First-principles data

Q: What does vdW-DF-cx give for orthorhombic Hf2TiVN4 [Cmmm] (remark: doubtful: it includes the strain energy of another functional's geometry)?
A: The formation enthalpy is -1.94 eV per atom.

Task: estimate the rev-vdW-DF2 result for a sheet of Ge2PBr [Pmn21] (2 layers).
Answer: calculated lowest direct bandgap 1.187 eV

Q: What does PBEsol+D3(BJ) give for a Cl substitutional on S (Cl_S) in antifluorite K2S (site fraction 1/8)?
A: The calculated largest spacing between adjacent energy levels near the Fermi level is 1.975 eV and the calculated occupied-unoccupied gap is 0.000 eV.

Task: estimate the r²SCAN result for I substituting for Se in rock-salt PbSe [Fm-3m] (1 in 16).
Answer: calculated largest spacing between adjacent energy levels near the Fermi level 0.624 eV and calculated occupied-unoccupied gap 0.000 eV
As measured, undoped PbSe (Fm-3m) has a band gap of 0.27 eV (approximate).

Q: What does LDA give for tetragonal Cs2TiBrICl4 [I4mm]?
A: The V/N is 29.2 Å³ per atom.

Task: estimate the GGA-PBEsol result for CsRb3Cl4 [Im-3m].
Answer: crystallographic density D_x 3.595 g/cc, average nearest-neighbor distance ⟨d_NN⟩ 3.415 Å, unit-cell parameter a 7.887 Å, average distance from Rb to its 8 nearest neighbors 3.415 Å and average distance from Cs to its 8 nearest neighbors 3.415 Å

Q: What does r²SCAN give for a neutral Ge antisite on the Sn site (Ge_Sn) (site 2 of 2) in trigonal SnGe2 [P3m1] (supercell of 24 atoms)?
A: The DOS near E_F (about ±0.4 eV) is 0.058 states/eV per atom.

Q: What does r²SCAN give for tetragonal CaRuO3 [I4/mcm]?
A: The net spin moment is 0.40 μB/atom.